Computed values

gas-phase silylation Ru(Me-amd)2(CO)2 + SiH4 → Ru(Me-amd)(SiH3)(CO)2 + HMe-amd, HMe-amd: N,N'-dimethylacetamidine, Me-amd: N,N'-dimethylacetamidinate by r2SCAN-D4//ωB97X-D3(BJ) (ωB97X-V for some structures) (remark: not checked against measurements) -> reaction enthalpy at 298 K 4.7 kJ/mol